Simulation summary

Calculations on B2 ruthenium aluminide (110) (t_film = 4.2 Å) with DFT-r2SCAN yield a density of states within about 0.2 eV of the Fermi level of 1.333 states/eV per atom.
With PBE+D3(BJ), we obtain for HfS2Te in No. 11 (remark: doubtful: the k-mesh, or the interpolation on it, may be too coarse) a density of states within about 0.2 eV of the Fermi level of 0.069 states/eV per atom.
Calculations on the (100) surface of NbTiO4 in I-4m2 (5.9 Å film) with revPBE yield a density of states within about 0.2 eV of the Fermi level of 0.339 states/eV per atom, a spin polarisation near the Fermi level of 25.38 % and a largest spin moment on one atom of 0.266 μB.
Calculations on a (0001) film of WSi2 (about 9 Å thick, with Sn for the outermost Si) with DFT-r2SCAN yield a density of states within about 0.2 eV of the Fermi level of 0.625 states/eV per atom.
Calculations on a (001) film of indium phosphide (roughly 14 Å in thickness, outermost In sites occupied by B) with DFT-PBE (remark: doubtful) yield a density of states within about 0.2 eV of the Fermi level of 0.445 states/eV per atom.
With DFT (LDA), we obtain for CoFe2Ni in No. 123 a density of states within about 0.2 eV of the Fermi level of 1.599 states/eV per atom, a mean Fermi velocity of 2.110 10⁵ m/s, a spin polarisation near the Fermi level of 36.50 % and a largest spin moment on one atom of 1.735 μB.
Calculations on As3Sn4 in No. 166 with PBE+D3(BJ) (remark: doubtful) yield a density of states within about 0.2 eV of the Fermi level of 0.356 states/eV per atom.
With DFT (LDA), we obtain for Ag2AlSbSr (100) in No. 107 (t_film = 4.4 Å) (remark: doubtful) a density of states within about 0.2 eV of the Fermi level of 0.347 states/eV per atom.
Calculations on L12 Ag3Mg (111) in No. 221 (t_film = 4.7 Å) with DFT (LDA) yield a density of states within about 0.2 eV of the Fermi level of 0.345 states/eV per atom.
Calculations on L12 NbRu3 (111) in No. 221 (t_film = 4.5 Å) with DFT-PBE yield a density of states within about 0.2 eV of the Fermi level of 1.270 states/eV per atom.
Calculations on As2BaNi2 in No. 12 with DFT-PBE yield a density of states within about 0.2 eV of the Fermi level of 0.693 states/eV per atom.
Calculations on NiPtRu2 (11-20) in No. 156 (t_film = 8.1 Å) with DFT-PBEsol yield a density of states within about 0.2 eV of the Fermi level of 1.540 states/eV per atom.